Simulation summary

crystal, space group, case, functional, remark, result
double perovskite Ca₂FeMoO₆, -, under biaxial strain of +3% in the (010) plane, PBEsol, doubtful, E_strain 15.97 meV per atom; mean in-plane stress (negative in compression) 7.894 GPa
AlBN2, Cm, -0.5% biaxial strain in the (001) plane, PET-OMat-S (machine-learned potential), -, volume per atom 8.8 Å³ per atom
Ba₂CaTi₃O₉, P4/mmm, -, PBEsol, doubtful, direction-averaged hole mass mh (harmonic mean) 1.259 m_e
ordered In₀.₅Ga₀.₅N, R3m, "+1% [0001] uniaxial strain, lateral dimensions fixed", GFN1-xTB (tight binding), -, E_strain 0.706 meV per atom; uniaxial stress (tension positive) 1.512 GPa